{"formula": "Ru(hfac) adsorbed on Ru(0001)", "case": "hfac: hexafluoroacetylacetonate", "xc": "rev-vdW-DF2", "d_max(C-F) within the adsorbate [Å]": 1.39}
{"formula": "SiOC(CF3)(CHC(CF3)(O)) adsorbed on Ir(111)", "xc": "rev-vdW-DF2", "remark": "some starts fell apart, so it may be short-lived", "d_max(C-F) within the adsorbate [Å]": 1.36}